First-principles data

| crystal | symmetry | case | measured | theory | remark | ionization potential (IP) [eV] |
|---|---|---|---|---|---|---|
| SrCaN2 | C2/m | (001) surface, ending in Ca over N, from the bulk band edges | - | HSE06 | - | 2.32 |
| IrInSr2O6 double perovskite(001) surface | - | Sr2O2 termination above 2 O, from the bulk band edges | - | HSE06 | - | 3.81 |
| Cs2H2SiP4O14(10-1) surface | #2 | H (out of HP) termination above O, Cs, O, P (out of HP) and O, from the bulk band edges | - | r2SCAN | - | 6.54 |
| AuPdAgF6(101) surface | #102 | AgF termination above F, from the bulk band edges | - | HSE06 | - | 8.25 |
| titania-II(010) surface | - | 2 O termination above Ti, from the bulk band edges | TiO2 (phase not stated): ionisation energy 7.3 eV | r2SCAN | - | 7.45 |
| sillenite TiBi12O20(110) surface | - | a half layer of Bi termination above 3 O, from the bulk band edges | - | r2SCAN | - | 5.65 |
| GaInCuAgTe4(001) surface | #82 | a half layer of Te termination above AgGa, from the bulk band edges | - | HSE06 | - | 4.85 |
| Al4BaSb2O12(100) surface | #87 | 3 O termination above Al4Sb2O6, from the bulk band edges | - | r2SCAN | - | 8.01 |
| KYbB4H16(110) surface | #15 | a half layer of K termination above 4 H, from the bulk band edges | - | HSE06 | - | 8.24 |
| ordered CdSn0.5Ge0.5P2(101) surface | #82 | a half layer of P termination above Cd, from the bulk band edges | - | r2SCAN | - | 5.42 |
| Sr2CdWO6 | P21/c | (001) surface, ending in O over 2 Sr, from the bulk band edges | - | r2SCAN | - | 4.61 |
| NdHO | P4/nmm | (100) surface, ending in Nd2H2O2 over HO, from the bulk band edges | - | r2SCAN | 4f levels left out | 4.10 |